underdense amorphous InGaZnO4 of density 4.75 g/cm³, O atom (of those within 4 Å) whose 1s level changes most at interstitial H (charge -1) by LAK on r2SCAN geometries (remark: such values missed their lab check; a learned potential made the glass; some sites aren't minima in HSE06; some sites include a lasting rearrangement of the glass; most sites probably have a lower form) → mean magnitude of the ¹⁷O quadrupolar coupling constant C_Q over 32 sites 3.81 MHz, lowest absolute value of C_Q(¹⁷O) across 32 sites 1.67 MHz, highest absolute value of C_Q(¹⁷O) across 32 sites 5.77 MHz, ¹⁷O NQCC (C_Q) magnitude scatter (1σ, N = 32 sites) 1.06 MHz, average absolute ¹⁷O quadrupole coupling constant C_Q for the 3 sites where O is bonded to 2 Ga and 1 Zn 5.04 MHz, average absolute ¹⁷O quadrupole coupling constant C_Q for the 3 sites where O is bonded to 2 In and 1 Ga 4.59 MHz
non-crystalline In–Ga–Zn oxide with [In]:[Ga]:[Zn] = 1:3:2, O atom (of those within 4 Å) whose 1s level changes most at an O vacancy holding two H (charge 0) by HSE06 on r2SCAN geometries (remark: such values missed their lab check; a learned potential made the glass; some sites aren't minima in HSE06; some sites include a lasting rearrangement of the glass) → mean magnitude of the ¹⁷O quadrupolar coupling constant C_Q over 6 sites 4.34 MHz, lowest absolute value of C_Q(¹⁷O) across 6 sites 2.78 MHz, highest absolute value of C_Q(¹⁷O) across 6 sites 5.61 MHz, ¹⁷O NQCC (C_Q) magnitude scatter (1σ, N = 6 sites) 1.07 MHz